First-principles data

compound	system	functional	remark	thermodynamic charge-state transition energy (+3/+1) from the valence band top of GaAs [eV]	thermodynamic charge-state transition energy (+2/+1) from the valence band top of GaAs [eV]
single As vacancy near where Al2O3 meets the Ga-terminated (001) face of GaAs	GaAs side, 1.7 Å from interface 1, i.e. the upper (001) face of GaAs with cation termination meeting Al2O3	HSE06	one site in one model; one charge is only metastable; includes a wider rearrangement of the stack; this method missed its lab check	-0.02	-0.27
an As vacancy near the interface of HfO2 on Ga-terminated GaAs(001)	1.8 Å into the GaAs from interface 1, the upper cation-terminated (001) face of GaAs against HfO2, at a site bonded to 4 Ga	r2SCAN	one site in one model; one charge is only metastable; the same calculation in HSE06 missed its lab check	-0.15	-0.42